DFT results

- tetragonal LaNiRuGe<sub>2</sub> in I-4m2, tetragonal, (1 0 0) face, thickness t = 6.1 Å: optB88-vdW density of states within about 0.2 eV of the Fermi level 0.535 states/eV per atom
- YNi2Ge, (10-10) film, about 10 Å thick (on the ordered crystal's own axes), with Au for the outermost Ni: r2SCAN density of states within about 0.2 eV of the Fermi level 0.594 states/eV per atom
- tetragonal MgV<sub>2</sub>Rh<sub>3</sub> in P4/mmm, tetragonal, (1 1 0) face, thickness t = 8.0 Å: PBEsol (remark: doubtful) density of states within about 0.2 eV of the Fermi level 0.942 states/eV per atom
- orthorhombic HfPTe in Immm, orthorhombic: HSE06 density of states within about 0.2 eV of the Fermi level 0.067 states/eV per atom
- In2Ge in Fm-3m, (110) surface, 9.5 Å film: r2SCAN (remark: doubtful) density of states within about 0.2 eV of the Fermi level 0.505 states/eV per atom
- tetragonal CrMn<sub>2</sub>Co in P4/mmm, tetragonal, (1 1 0) face, thickness t = 8.1 Å: LDA (remark: doubtful) density of states within about 0.2 eV of the Fermi level 1.098 states/eV per atom, spin polarisation near the Fermi level 1.58 %, largest spin moment on one atom 2.528 μB
- cubic TiCu<sub>2</sub>Ga in Fm-3m, cubic, (1 1 0) face, thickness t = 6.3 Å: LDA density of states within about 0.2 eV of the Fermi level 0.764 states/eV per atom
- Sc2Pt4AlSi in Amm2, (010) surface, 3.5 Å film: r2SCAN (remark: doubtful) density of states within about 0.2 eV of the Fermi level 0.517 states/eV per atom
- W<sub>2</sub>Pt<sub>4</sub>Ni<sub>3</sub>, (100)-oriented slab, thickness ≈ 8 Å, indices referred to the ordered cell, Co substituted for the outermost Ni: HSE03 density of states within about 0.2 eV of the Fermi level 0.444 states/eV per atom, spin polarisation near the Fermi level -13.07 %, largest spin moment on one atom 2.123 μB
- tetragonal Nb<sub>4</sub>VGa<sub>3</sub> in I4/mcm, tetragonal, (1 0 1) face, thickness t = 4.4 Å: r2SCAN+SOC density of states within about 0.2 eV of the Fermi level 0.717 states/eV per atom
- tetragonal SrCuGa<sub>2</sub>Al in I-4m2, tetragonal, (1 0 0) face, thickness t = 10.5 Å: WC density of states within about 0.2 eV of the Fermi level 0.491 states/eV per atom
- tetragonal Ru<sub>2</sub>AuAl<sub>3</sub> in P4/mmm, tetragonal, (1 1 0) face, thickness t = 6.5 Å: PBEsol (remark: doubtful) density of states within about 0.2 eV of the Fermi level 0.556 states/eV per atom